Computed values

compound, case, functional, remark, energy relative to the polar o-phase (Pca2_1) film [meV per formula unit]
"cerium-doped Hf0.5Zr0.5O2, antipolar orthorhombic phase (Pbca), dopant concentration 6.25% of cation sites", "in-plane lattice fixed to the polar phase's (111) plane at 0% biaxial strain, most stable orientation of this phase, one Hf15Zr15Ce2O64 special quasirandom structure", DFT-PBEsol, not checked against measurements, -9.3
polar o-ZrO2 with 6.25% of the cations replaced by Gd and 1.56% of the O sites left vacant as compensation, "in-plane lattice fixed to the polar phase's (111) plane at -1% biaxial strain, most stable orientation of this phase, one Zr30Gd2O63 special quasirandom structure", r2SCAN+rVV10, not checked against measurements, -0.7
polar orthorhombic (Pca21) Hf0.5Zr0.5O2 with Ti on 6.25% of the cation sites, "clamped to the polar phase's (111) plane at +3% biaxial strain, in its own lowest orientation, one quasi-random Hf15Zr15Ti2O64 cell", DFT (LDA), not checked against measurements, 0.0
antipolar orthorhombic Pbca ZrO2 with a barium cation fraction of 3.12% and a compensating oxygen-vacancy concentration of 1.56% of O sites, "in-plane lattice fixed to the polar phase's (001) plane at 0% biaxial strain, most stable orientation of this phase, one Zr31BaO63 special quasirandom structure", DFT (LDA), not checked against measurements, -12.2
polar orthorhombic (Pca21) HfO2 with Ce on 6.25% of the cation sites, "clamped to the polar phase's (111) plane at -1% biaxial strain, in its own lowest orientation, one quasi-random Hf30Ce2O64 cell", DFT-PBEsol, not checked against measurements, 0.0
antipolar orthorhombic Pbca Hf0.5Zr0.5O2 with a gallium cation fraction of 6.25% and a compensating oxygen-vacancy concentration of 1.56% of O sites, "in-plane lattice fixed to the polar phase's (001) plane at -1% biaxial strain, most stable orientation of this phase, one Hf15Zr15Ga2O63 special quasirandom structure", r2SCAN+rVV10, not checked against measurements, -9.7
antipolar orthorhombic Pbca Hf0.5Zr0.5O2 with a scandium cation fraction of 6.25% and a compensating oxygen-vacancy concentration of 1.56% of O sites, "in-plane lattice fixed to the polar phase's (111) plane at +1% biaxial strain, most stable orientation of this phase, one Hf15Zr15Sc2O63 special quasirandom structure", DFT-PBEsol, not checked against measurements, -8.6
orthorhombic antipolar polymorph of Hf0.5Zr0.5O2 with Pbca symmetry, "in-plane lattice fixed to the polar phase's (111) plane at +2% biaxial strain, most stable orientation of this phase, one Hf16Zr16O64 special quasirandom structure", HSE06 on r2SCAN+rVV10 geometries, not checked against measurements, 1.1
tetragonal P42/nmc ZrO2, "in-plane cell vectors of the polar phase's (001) plane scaled by 0% biaxial strain, own orientation of lowest energy", HSE06 on r2SCAN+rVV10 geometries, the same calculation in r2SCAN+rVV10 missed its lab check, 37.0
orthorhombic antipolar polymorph of HfO2 with Pbca symmetry, "in-plane cell vectors of the polar phase's (001) plane scaled by -3% biaxial strain, own orientation of lowest energy", DFT-r2SCAN, not checked against measurements, -92.9
"ZrO2:(Y,Ta) in the polar Pca2₁ phase, on 6.25% and 6.25% of cation sites respectively", "in-plane lattice fixed to the polar phase's (001) plane at +2% biaxial strain, most stable orientation of this phase, one Zr28Y2Ta2O64 special quasirandom structure", DFT-r2SCAN, not checked against measurements, -10.8
monoclinic (P21/c) HfO2 with Ca on 3.12% of the cation sites and compensating vacancies on 1.56% of the O sites, "clamped to the polar phase's (111) plane at 0% biaxial strain, in its own lowest orientation, one quasi-random Hf31CaO63 cell", DFT-r2SCAN, not checked against measurements; the monoclinic phase is strongly distorted, 27.3
Ti-substituted ZrO2 with the tetragonal P42/nmc structure and an Ti cation fraction of 6.25%, "in-plane lattice fixed to the polar phase's (001) plane at -3% biaxial strain, most stable orientation of this phase, one Zr30Ti2O64 special quasirandom structure", r2SCAN+rVV10, this method missed its lab check, -13.1
Ti-substituted HfO2 with the tetragonal P42/nmc structure and an Ti cation fraction of 6.25%, "in-plane lattice fixed to the polar phase's (001) plane at -2% biaxial strain, most stable orientation of this phase, one Hf30Ti2O64 special quasirandom structure", DFT-r2SCAN, "the same calculation in r2SCAN+rVV10 missed its lab check; the tetragonal cell is distorted, and is tetragonal only on average", 40.0
"Sr:HfO2 in the non-polar Pbcn phase, with Sr on 3.12% of cation sites and compensating V_O on 1.56% of O sites", "in-plane lattice fixed to the polar phase's (001) plane at -3% biaxial strain, most stable orientation of this phase, one Hf31SrO63 special quasirandom structure", HSE06 on r2SCAN+rVV10 geometries, not checked against measurements, -53.5
Ge-substituted Hf0.5Zr0.5O2 with the tetragonal P42/nmc structure and an Ge cation fraction of 6.25%, "in-plane lattice fixed to the polar phase's (111) plane at -1% biaxial strain, most stable orientation of this phase, one Hf15Zr15Ge2O64 special quasirandom structure", DFT-PBEsol, "the same calculation in r2SCAN+rVV10 missed its lab check; the tetragonal cell is distorted, and is tetragonal only on average", -9.0